Simulation summary

With HSE, we obtain for a pair made of Hf-site Al and a Cu interstitial defect (Al(Hf)–Cu(i)) in monoclinic HfO2 (charge +3, spin 1/2, about C1 symmetry, nucleus: O with 1 Al at 2.03 Å, 3 Hf at 2.22 to 2.70 Å and 1 Cu at 2.36 Å, 2.47 Å from the atom with the most spin) an isotropic ¹⁷O hyperfine coupling a of -18.9 MHz, an axial ¹⁷O hyperfine coupling b (A∥ = a + 2b) of -16.8 MHz, a quadrupole coupling eQVzz/h of ¹⁷O of -1.79 MHz, a field-gradient asymmetry η of 0.32, a net spin on the atom (in its Voronoi cell) of 0.098 electrons and a net s spin on the atom (in its PAW sphere) of 0.003 electrons.

Calculations on a pair made of Al-site Mg and Al-site Y (Mg(Al)–Y(Al)) in sapphire (Al2O3) (charge +2, spin 3/2, about C1 symmetry, nucleus: O with 2 Al at 1.91 to 1.92 Å, 1 Mg at 2.00 Å, 1 Y at 2.12 Å and 1 O at 2.18 Å, 2.62 Å from the atom with the most spin) with PBEsol on HSE06 geometries yield an isotropic ¹⁷O hyperfine coupling a of -16.1 MHz, an axial ¹⁷O hyperfine coupling b (A∥ = a + 2b) of -15.0 MHz, a quadrupole coupling eQVzz/h of ¹⁷O of -4.09 MHz and a net spin on the atom (in its Voronoi cell) of 0.296 electrons.